[HSE12] Co2Ni7 (space group P-31m), (11-20) surface, 6.4 Å film (remark: doubtful: it includes the strain energy of another functional's geometry): surface energy = 1.73 J/m2
[MACE-MPA-0+D3(BJ) (machine-learned potential)] orthorhombic O5 Si2 Zn1(0 0 1) surface (space group No. 63), 4.9 Å film: surface energy = 0.86 J/m2
[DFT-PBEsol] wolframite-type FeMoO4(0 0 1) surface, 4.9 Å film: surface energy = 0.76 J/m2
[DFT-PBEsol] monoclinic Au2 Pd1 Sb2 Sn2(1 1 0) surface (space group No. 12), 3.9 Å film: surface energy = 0.71 J/m2
[MACE-MPA-0 (machine-learned potential)] hexagonal Ir1 Mn2 N1(11-20) surface (space group No. 187), 11.9 Å film: surface energy = 2.40 J/m2
[DFT-PBEsol] monoclinic Co1 Pt2 Rh6(1 0 0) surface (space group No. 12), 5.4 Å film: surface energy = 2.94 J/m2
[DFT-HSE06] hexagonal Al3 Pt1 Ti2(10-10) surface (space group No. 194), 13.4 Å film (remark: doubtful: it includes the strain energy of another functional's geometry): surface energy = 1.68 J/m2
[DFT-r2SCAN] tetragonal Co1 Cu2 Sc3(1 1 0) surface (space group No. 123), 8.9 Å film: surface energy = 1.52 J/m2
[DFT-r2SCAN] monoclinic N1 Ni2 Sn2 Sr2(0 1 0) surface (space group No. 12), 8.3 Å film: surface energy = 1.06 J/m2
[HISS] tetragonal Au2 Lu2 Sn1(1 0 1) surface (space group No. 136), 10.5 Å film (remark: doubtful: it includes the strain energy of another functional's geometry): surface energy = 1.12 J/m2
[MACE-MPA-0 (machine-learned potential)] rhombohedral Al3 Cu1(11-20) surface (space group No. 166), 4.2 Å film: surface energy = 1.00 J/m2
[DFT-r2SCAN] tetragonal Sc1 Zn5 Zr2(1 0 0) surface (space group No. 139), 11.1 Å film: surface energy = 1.58 J/m2
[SevenNet-0 (machine-learned potential)] monoclinic Ba2 O6 Sr1 Ta1(0 1 0) surface (space group No. 12), 6.0 Å film: surface energy = 0.72 J/m2
[MS0] tetragonal C1 Sc4 Sn2(0 0 1) surface (space group No. 139), 7.4 Å film (remark: doubtful: it includes the strain energy of another functional's geometry): surface energy = 0.70 J/m2
[DFT-r2SCAN] tetragonal Fe1 Mo1 Ti2(1 1 0) surface (space group No. 123), 8.5 Å film: surface energy = 2.61 J/m2
[DFT-r2SCAN] K4HgP2 (space group R-3m), (11-20) surface, 5.6 Å film: surface energy = 0.27 J/m2
[HSE12] cubic Ga1 In1 La2(1 1 0) surface (space group No. 225), 10.8 Å film (remark: doubtful: it includes the strain energy of another functional's geometry): surface energy = 0.88 J/m2
[DFT-r2SCAN] NiCu2Zn3 (space group P4/mmm), (110) surface, 7.6 Å film: surface energy = 1.56 J/m2
[DFT-PBEsol] BaGaAl (space group P-6m2), (11-20) surface, 13.3 Å film: surface energy = 0.92 J/m2
[DFT-HSE06] Zr3GaO (space group Cmcm), (100) surface, 6.9 Å film (remark: doubtful: it includes the strain energy of another functional's geometry): surface energy = 1.96 J/m2
[SevenNet-0 (machine-learned potential)] orthorhombic Al2 Ir1 Sc1(0 0 1) surface (space group No. 63), 3.5 Å film: surface energy = 1.62 J/m2
[PET-OMat-S (machine-learned potential)] tetragonal Au1 Mo1 V2(1 0 1) surface (space group No. 129), 9.0 Å film: surface energy = 2.23 J/m2
[DFT-PBEsol] tetragonal Pt2 Rh1 Ti3(1 1 0) surface (space group No. 123), 8.0 Å film: surface energy = 2.37 J/m2
[DFT-PBEsol] rhombohedral In2 N1 Ti2(10-11) surface (space group No. 166), 10.8 Å film: surface energy = 1.78 J/m2